{"formula": "Y₂RhSi₃", "sg": "P6₃/mmc", "case": "zirconium incorporated on the yttrium sublattice (Zr_{Y}) (next to 12 Si), 1 in 8", "xc": "r²SCAN", "a-axis lattice constant [Å]": 8.119, "lattice constant c [Å]": 7.833, "⟨d⟩ from the doped site to its 12 NNs [Å]": 3.031, "relative change in volume per atom [%]": -2.157}
{"formula": "HfSn₂PtSe₈", "sg": "Cm", "xc": "HSE06+D3", "a-axis lattice constant [Å]": 14.21, "cell length b [Å]": 3.757, "lattice constant c [Å]": 12.76, "crystal density [g/cm^3]": 6.776, "mean nearest-neighbour distance [Å]": 2.598, "lattice parameter β (conventional cell) [deg]": 116.6}
{"formula": "SrCu₃", "case": "(11-20) slab, about 10 Å thick", "xc": "GGA-PBEsol", "a-axis lattice constant [Å]": 7.193, "cell length b [Å]": 10.29, "mean nearest-neighbour distance [Å]": 2.535, "thickness between the outermost atoms [Å]": 8.590}
{"formula": "SrLa₅In₄", "sg": "P4/mmm", "case": "cadmium incorporated on the indium sublattice (Cd_{In}) (site 2 of 2), 1 in 16", "xc": "r²SCAN", "a-axis lattice constant [Å]": 3.956, "lattice constant c [Å]": 22.04, "⟨d⟩ from the doped site to its 8 NNs [Å]": 3.410, "relative change in volume per atom [%]": -0.153}
{"formula": "Ca₂Pt₃PdGe₄", "sg": "C222", "case": "bismuth incorporated on the germanium sublattice (Bi_{Ge}) (site 2 of 3), 1 in 12", "xc": "GGA-PBEsol", "a-axis lattice constant [Å]": 6.080, "cell length b [Å]": 6.080, "lattice constant c [Å]": 10.27, "⟨d⟩ from the doped site to its 4 NNs [Å]": 2.744, "relative change in volume per atom [%]": 2.743}
{"formula": "A15 V3Si", "sg": "Pm-3n", "case": "Mo substituting for Si, 1 in 8", "xc": "r²SCAN", "a-axis lattice constant [Å]": 4.696, "⟨d⟩ from the doped site to its 12 NNs [Å]": 2.666, "relative change in volume per atom [%]": 0.896}
{"formula": "La₂ScAg", "sg": "P4mm", "xc": "r²SCAN", "a-axis lattice constant [Å]": 3.591, "lattice constant c [Å]": 8.906, "crystal density [g/cm^3]": 6.226, "mean nearest-neighbour distance [Å]": 3.178, "minimum distance between any two atoms [Å]": 2.898}
{"formula": "kesterite AgCuZnSnSe₄", "case": "germanium incorporated on the tin sublattice (Ge_{Sn}), 1 in 4", "xc": "r²SCAN", "a-axis lattice constant [Å]": 5.810, "lattice constant c [Å]": 11.53, "⟨d⟩ from the doped site to its 4 NNs [Å]": 2.425, "relative change in volume per atom [%]": -1.373}